Simulation summary

Within r2SCAN on HSE06 geometries, antisite Si on the C sublattice next to F at the C position in 4H-SiC (4H polytype, charge 0, spin 1/2, on the quasi-cubic site of C and the quasi-cubic site of C, about C1 symmetry, nucleus: Si with 4 Si at 2.17 to 2.21 Å, part of the defect, 3.51 Å from the atom with the most spin) is found to have a spin density integrated over the atom's Voronoi cell of 0.015 electrons.
Lu on Hf's site in HfO2 (space group Pca21) (charge 0, spin 1/2, about C1 symmetry, nucleus: Hf with 7 O at 2.05 to 2.20 Å, 3.17 Å from the atom with the most spin) was studied in r2SCAN on HSE06 geometries (remark: a lower, rearranged state exists; the defect's images may have set the spin's place; the electron may be partly the host's own), where its spin density integrated over the atom's Voronoi cell equals -0.006 electrons.